DFT results

We ran r2SCAN+U on NaCu(SO4)F (space group C2/c, no. 15) and found that its quadrupole coupling size (Cu) is 112 MHz, its highest NQR line (Cu) is 56.9 MHz, its field gradient Vzz (S) is 2.02 ×10²¹ V/m², its field gradient's asymmetry (S) is 0.53, its quadrupole coupling size (S) is 3.39 MHz and its highest NQR line (S) is 1.77 MHz.
When CsTl2Br2Cl (space group I4/mmm, no. 139) is calculated with r2SCAN+rVV10, the quadrupole coupling size (Cl) is 6.20 MHz and the highest NQR line (Cl) is 3.10 MHz.
When Ba2TcF8 (space group C2/m) is calculated with r2SCAN, the quadrupole coupling size (Tc) is 21.4 MHz and the highest NQR line (Tc) is 3.55 MHz.
When Ba2Ru2Si2C (space group C2/m, no. 12) is calculated with r2SCAN, the quadrupole coupling size (Ru) is 41.6 MHz, the highest NQR line (Ru) is 11.2 MHz, the field gradient Vzz (Si) is 2.90 ×10²¹ V/m², the field gradient's asymmetry (Si) is 0.75, the field gradient Vzz (C) is -3.63 ×10²¹ V/m² and the field gradient's asymmetry (C) is 0.19.
When ZnGaON (space group Pmc21, no. 26) is calculated with r2SCAN, the quadrupole coupling size (Ga) is 45.7 MHz, the highest NQR line (Ga) is 23.1 MHz, the field gradient Vzz (O) is 3.66 ×10²¹ V/m², the field gradient's asymmetry (O) is 0.65, the quadrupole coupling size (O) is 2.26 MHz and the highest NQR line (O) is 0.634 MHz.
When RbKVSe2S (space group C2/m, no. 12) is calculated with r2SCAN+rVV10, the quadrupole coupling size (K) is 0.965 MHz, the highest NQR line (K) is 0.541 MHz, the field gradient Vzz (V) is 6.63 ×10²¹ V/m², the field gradient's asymmetry (V) is 0.41, the quadrupole coupling size (V) is 8.34 MHz and the highest NQR line (V) is 1.76 MHz.
When Ta2VB2 (space group P4/mbm) is calculated with r2SCAN, the quadrupole coupling size (V) is 0.397 MHz, the highest NQR line (V) is 0.085 MHz, the field gradient Vzz (B) is 0.13 ×10²¹ V/m², the field gradient's asymmetry (B) is 0.33, the quadrupole coupling size (B) is 0.127 MHz and the highest NQR line (B) is 0.065 MHz.
When RbLiUSe3 (space group Cmcm) is calculated with r2SCAN+rVV10, the quadrupole coupling size (Li) is 0.043 MHz and the highest NQR line (Li) is 0.025 MHz.
When ZrTi2Ni6 intermetallic (space group P-1, no. 2) is calculated with r2SCAN, the quadrupole coupling size (Ti) is 7.96 MHz and the highest NQR line (Ti) is 1.54 MHz.
When the calcium vanadium oxide Ca2VO4 (space group I-42d, no. 122) is calculated with r2SCAN+U, the quadrupole coupling size (V) is 0.390 MHz, the highest NQR line (V) is 0.084 MHz, the field gradient Vzz (O) is -2.60 ×10²¹ V/m², the field gradient's asymmetry (O) is 0.83, the quadrupole coupling size (O) is 1.61 MHz and the highest NQR line (O) is 0.437 MHz.
We ran r2SCAN on the magnesium nickel boride MgNi3B2 (space group P6422, no. 181) and found that its quadrupole coupling size (B) is 0.631 MHz and its highest NQR line (B) is 0.352 MHz.
When the cesium rubidium potassium hydride Cs2Rb3KH6 (space group C2/m, no. 12) is calculated with r2SCAN+rVV10, the quadrupole coupling size (K) is 0.858 MHz and the highest NQR line (K) is 0.429 MHz.
When Zr2Pd2AlSb (space group I-42d) is calculated with r2SCAN, the quadrupole coupling size (Al) is 0.628 MHz, the highest NQR line (Al) is 0.189 MHz, the field gradient Vzz (Sb) is 1.60 ×10²¹ V/m², the field gradient's asymmetry (Sb) is 0.00, the quadrupole coupling size (Sb) is 21.0 MHz and the highest NQR line (Sb) is 6.30 MHz.
When Y2AgAl (space group P4/mmm) is calculated with r2SCAN, the quadrupole coupling size (Al) is 6.37 MHz and the highest NQR line (Al) is 1.91 MHz.
When MgNiAl5 (space group P4/mmm) is calculated with r2SCAN, the quadrupole coupling size (Ni) is 2.98 MHz and the highest NQR line (Ni) is 1.49 MHz.
We ran r2SCAN on VNi2Pt2 intermetallic (space group C2/c, no. 15) and found that its quadrupole coupling size (Ni) is 11.1 MHz and its highest NQR line (Ni) is 5.64 MHz.